{"compound": "bare amorphous Al2O3", "system": "F atom (in F5W; bonded to W, and to Al of the surface; F-W 2.12 Å, F-surface Al 1.78 Å) of reacted WF6 (split into F5W (on Al and O) and F (on Al)), coverage 0.90 per nm²", "method": "r2SCAN+rVV10", "remark": "one small patch, and a learned potential made the glass; other products may be lower", "height h above the top non-H atom of the adsorbate-free slab [Å]": 1.4}
{"compound": "pristine (101) facet of anatase TiO2", "system": "F atom (in C4F6; bonded to C; F-C 1.30 Å) of reacted hexafluorobutadiene (rearranged), coverage 0.86 per nm²", "method": "r2SCAN+rVV10", "remark": "other products may be lower", "height h above the top non-H atom of the adsorbate-free slab [Å]": 3.0}
{"compound": "aminated monoclinic HfO2(001) (bridging NH2: 3.8 nm⁻², bridging OH: 3.8 nm⁻²)", "system": "F atom (in F2N; bonded to N; F-N 1.39 Å) of reacted NF3 (split into F2N (on N) and F (on Hf)), coverage 0.95 per nm²", "method": "r2SCAN+rVV10", "remark": "the surface is metastable, as it has a lower form; other products may be lower", "height h above the top non-H atom of the adsorbate-free slab [Å]": 1.8}
{"compound": "bare Pd(111) surface", "system": "O atom (bonded to C; O-C 1.17 Å; one of 2 alike) of intact adsorbed Mo(CO)6, coverage 0.95 per nm²", "method": "r2SCAN+rVV10", "remark": "at best metastable, as a reacted form is lower", "height h above the top non-H atom of the adsorbate-free slab [Å]": 2.7}
{"compound": "bare GaN(10-10)", "system": "F atom (bonded to W, and to Ga of the surface; F-W 2.17 Å, F-surface Ga 1.92 Å) of intact adsorbed WF6, coverage 1.01 per nm²", "method": "r2SCAN+rVV10", "remark": "partly dissociated, with a bond stretched by over 18%", "height h above the top non-H atom of the adsorbate-free slab [Å]": 1.7}
{"compound": "bare β-Ga2O3(010)", "system": "F atom (bonded to Mo; F-Mo 1.81 Å; one of 2 alike) of intact adsorbed MoF6, coverage 0.73 per nm²", "method": "r2SCAN+rVV10", "remark": "the surface is metastable, as it has a lower form; partly dissociated, with a bond stretched by over 18%; at best metastable, as a reacted form is lower; a bond of the surface opens", "height h above the top non-H atom of the adsorbate-free slab [Å]": 2.4}
{"compound": "In2O3(111) (bixbyite, hydroxylated, bridging OH: 3.4 nm⁻²)", "system": "F atom (in F5W; bonded to W; F-W 1.84 Å; one of 2 alike) of the adsorbed product of the step O-H* + WF6 → O-WF5* + HF, coverage 0.56 per nm²", "method": "r2SCAN+rVV10", "remark": "the product may have lower forms", "height h above the top non-H atom of the adsorbate-free slab [Å]": 3.0}
{"compound": "α-cristobalite SiO2(101) surface with 4.9 single silanol groups per nm²", "system": "Br atom (bonded to Ta; Br-Ta 2.48 Å; one of 4 alike) of intact adsorbed TaBr5, coverage 0.61 per nm²", "method": "r2SCAN+rVV10", "height h above the top non-H atom of the adsorbate-free slab [Å]": 1.5}
{"compound": "W(110) with half a monolayer of O adsorbed at three-fold hollows in a (2×1) pattern", "system": "F atom (in F5Mo; bonded to Mo; F-Mo 1.85 Å; one of 2 alike) of reacted MoF6 (split into F5Mo (on O and W) and F (on W)), coverage 0.88 per nm²", "method": "r2SCAN+rVV10", "remark": "other products may be lower", "height h above the top non-H atom of the adsorbate-free slab [Å]": 2.8}